- Y4GePS2 in P2/m: r2SCAN V/N 23 A^3/atom
- YAgSe2 in R-3m: r2SCAN+rVV10 zz component of the Ag electric-field-gradient tensor in its principal axis system -19.0 ×10²¹ V/m², EFG asymmetry parameter η at the Ag site 0.00, zz component of the Y electric-field-gradient tensor in its principal axis system 0.89 ×10²¹ V/m², EFG asymmetry parameter η at the Y site 0.00, zz component of the Se electric-field-gradient tensor in its principal axis system 11.7 ×10²¹ V/m², EFG asymmetry parameter η at the Se site 0.00
- Ag3In in Pmmn: r2SCAN formation energy from the elements -0.1 eV/atom
- NaSn(AsO4)(CO3) in P21: r2SCAN V/N 14 A^3/atom